Calculated properties

## BaAc7Sb5Te2Se (space group P4/mmm), pair: Se Te
PET-MAD, in a cluster expansion on structures that the potential relaxed and DFT didn't results
fraction of antisite defects at 1000 K (ML potential cluster expansion): 66.7 %
E<sub>ord</sub> (MLIP-CE): -6 meV atom⁻¹

## Mg<sub>2</sub>NiH<sub>4</sub> (111) surface (space group C2/c), slab: large
the study of adsorption in HSE06 (starting from r2SCAN's structures) results
HSE06 adsorption energy of CO: -0.35 eV

## Tl8Ru8O27 (space group C2), neutral O vacancy
r2SCAN+U results
M<sub>tot</sub>(with vacancy) − M<sub>tot</sub>(pristine): 0.00 μB

## UTaC2 (space group Pnma), (212) surface
r2SCAN meta-GGA results
γ<sub>surf</sub>: 2.6 J/m2